DFT results

* surface reaction BH3_ads → BH2_ads + H_ads on single-crystal Mo(111): harmonic transition-state theory on r²SCAN+rVV10//rev-vdW-DF2 (remark: the same calculation in rev-vdW-DF2 missed its lab check on barriers) log10 of the forward rate constant in s⁻¹ (200 °C) 10.8, log10 of the forward rate constant in s⁻¹ (300 °C) 11.3, log10 of the forward rate constant in s⁻¹ (400 °C) 11.6, log10 of the backward rate constant in s⁻¹ (300 °C, per site at unit coverages) 7.7, log10 of the reaction probability per collision from the gas (300 °C) 0.0
* the reaction CH3C* → CH3* + C* on Ru(0001): harmonic transition-state theory on rev-vdW-DF2 (remark: this method missed its lab check on barriers; a stray imaginary mode, so a lower structure may lie near) log10 of the forward rate constant in s⁻¹ (200 °C) -1.9, log10 of the forward rate constant in s⁻¹ (300 °C) 0.7, log10 of the forward rate constant in s⁻¹ (400 °C) 2.5, log10 of the backward rate constant in s⁻¹ (300 °C, per site at unit coverages) 3.1
* the reaction SiCl* + H* → HCl* + Si* on Mo/Si-terminated tetragonal MoSi2(110): harmonic transition-state theory on rev-vdW-DF2 (remark: this method missed its lab check on barriers; only an estimate, as no saddle converged) log10 of the forward rate constant in s⁻¹ (200 °C, per site at unit coverages) 0.3, log10 of the forward rate constant in s⁻¹ (300 °C, per site at unit coverages) 2.5, log10 of the forward rate constant in s⁻¹ (400 °C, per site at unit coverages) 4.1, log10 of the backward rate constant in s⁻¹ (300 °C, per site at unit coverages) 9.5
* surface reaction Al(CH3)F_ads → Al(CH3)_ads + F_ads on single-crystal Rh(211): harmonic transition-state theory on RPBE//rev-vdW-DF2 log10 of the forward rate constant in s⁻¹ (200 °C) 6.9, log10 of the forward rate constant in s⁻¹ (300 °C) 8.0, log10 of the forward rate constant in s⁻¹ (400 °C) 8.8, log10 of the backward rate constant in s⁻¹ (300 °C, per site at unit coverages) 9.7